DFT results

Crystal, System, Method, Remark, "Excess energy per surface area (mean of both faces, relative to the crystal and free O2 at 0 K) [J/m²]", Energy relative to the bulk monoclinic (P21/c) phase and free O2 at 0 K [meV per cation], Vacuum level at the polarization's positive face minus that at its negative face [eV]
a free-standing (011) film of 8 cation layers cut from polar orthorhombic (Pca21) Hf0.5Zr0.5O2, "polar axis c, Hf and Zr in alternate planes, with 1 × (O added as a peroxide) on each face per 37 Å² cell, faces named by its polarization as cut", LDA on r²SCAN+rVV10 geometries, "not checked against measurements; the film left that phase as it relaxed, and what it became depends on the search", 1.387, 449.0, 0.01